DFT results

We ran r²SCAN on one extra Sc atom in porous carbon-doped silicon oxide (SiCOH) with two methyl groups for each three Si (charge +1 e, most stable site in each amorphous cell, cell-averaged) (remark: the glass is a bond-switching model) and found that its Bader charge on the Sc atom is 2.04 e and its total magnetisation is 0.0 Bohr magnetons.